Computed values

## MoS2, atomically thin sheet, -0.8% uniaxial strain in its plane, at right angles to a shortest lattice vector
GFN1-xTB (tight binding) results
frequency of the lowest Γ-point optical mode (negative values denote imaginary frequencies): 241.8 cm-1

## Sc2PbSnO6 [R3], +6.75% shear strain between [1-100] and [11-20]
GGA-PBEsol results
electron effective mass: 0.76 mₑ

## MgCdZn2S4 [P3m1], -0.75% uniaxial strain along [11-20]
GGA-PBE results
atomic volume: 22.2 Å³ per atom

## Ag3CuNi2Sn2 [Pm], +6.75% shear strain between [100] and [010]
GGA-PBE results
density of states N(E) averaged over approximately EF ± 0.2 eV: 0.430 states/eV per atom